Simulation summary

When the reaction Ru(cymene)(chd)* + O* → Ru(chd)* + cyclo[C(CH(CH3)2)CH(O)CHC(CH3)CHCH]* on Ru(0001) (chd: 1,3-cyclohexadiene, cymene: p-cymene) is calculated with RPBE//rev-vdW-DF2 (remark: only an estimate, as no saddle converged), the E$_{act}$ vs. separately adsorbed reactants is 1.18 eV.
We ran r²SCAN+rVV10//rev-vdW-DF2 on N(CH$_{3}$)$_{2}$_ads + HCOOH_ads → HN(CH$_{3}$)$_{2}$_ads + HCOO_ads over Mo(111) (remark: the same calculation in rev-vdW-DF2 missed its lab check) and found that its E$_{act}$ vs. separately adsorbed reactants is 0.48 eV.
When the reaction Si2H6* + Br* → SiH3SiH2* + HBr* on Si-terminated tetragonal MoSi2(112) is calculated with RPBE//rev-vdW-DF2 (remark: a lower path, on which other bonds change too, may exist), the E$_{act}$ vs. separately adsorbed reactants is 1.45 eV.
When the reaction Sc(MeCp)* + H* → Sc* + MeCpH* on Al/Sc-terminated Al3Sc(111) (MeCpH: 1-methylcyclopentadiene) is calculated with rev-vdW-DF2 (remark: this method missed its lab check; only an estimate, as no saddle converged), the E$_{act}$ vs. separately adsorbed reactants is 2.62 eV.
When MoO(NH$_{2}$)Cl* + H* → MoO(NH$_{2}$)* + HCl* on the Mo/N-terminated β-Mo$_{2}$N(001) surface is calculated with rev-vdW-DF2 (remark: this method missed its lab check; only an estimate, as no saddle converged), the E$_{act}$ vs. separately adsorbed reactants is 3.42 eV.
When the reaction CCHCH2CHCCHCH2CO* + O* → CCHCH2CHCCCH2CO* + OH* on Ir(111) is calculated with rev-vdW-DF2 (remark: this method missed its lab check; the barrier may be too low, as DFT didn't follow the whole path), the E$_{act}$ vs. separately adsorbed reactants is 1.37 eV.
When Me-amd* + H$_{2}$O* → HMe-amd* + OH* on the Rh(111) surface (HMe-amd: N,N'-dimethylacetamidine, Me-amd: N,N'-dimethylacetamidinate) is calculated with rev-vdW-DF2 (remark: this method missed its lab check), the E$_{act}$ vs. separately adsorbed reactants is 0.19 eV.
When the reaction SiCH3* + H* → CH4* + Si* on Cu(111) is calculated with RPBE//rev-vdW-DF2 (remark: only an estimate, as no saddle converged), the E$_{act}$ vs. separately adsorbed reactants is 2.33 eV.
When the reaction of NiCl* with H* forming Ni* and HCl* on Ni/Si-terminated NiSi(111) is calculated with rev-vdW-DF2 (remark: this method missed its lab check), the E$_{act}$ vs. separately adsorbed reactants is 2.16 eV.
We ran rev-vdW-DF2 on NH(ads) + O(ads) → OH(ads) + N(ads) on Co/Si-terminated CoSi(100) (remark: this method missed its lab check) and found that its E$_{act}$ vs. separately adsorbed reactants is 1.01 eV.
When the reaction AlH(CH3)2F* + RuF4* → Ru(CH3)F4* + AlH(CH3)F* on Al-terminated RuAl(100) is calculated with RPBE//rev-vdW-DF2 (remark: the barrier may be too low, as DFT didn't follow the whole path), the E$_{act}$ vs. separately adsorbed reactants is 1.49 eV.
When the reaction Ti(N(CH3)2)2Cl2* + AlCl3* → Ti(N(CH3)2)2Cl* + AlCl4* on Al-terminated Al3Ti(110) is calculated with optB88-vdW//rev-vdW-DF2 (remark: the same calculation in rev-vdW-DF2 missed its lab check; further bonds break past the saddle), the E$_{act}$ vs. separately adsorbed reactants is 0.72 eV.